DFT results

Compound  Symmetry  Case  Method  Remark  Result
cubic Sn₄TeSe₃  Pm-3m  -  LAK  doubtful: it includes the strain energy of another functional's geometry  energy of mixing from SnTe and SnSe in the Fm-3m structure 22.81 meV/atom
monoclinic YInAl₆N₈  Pm  Hg incorporated on the Al sublattice (site 2 of 6), site fraction 1/12  DFT-HSE06  -  net spin moment of the cell 1 μB; largest spin moment on one atom 0.377 μB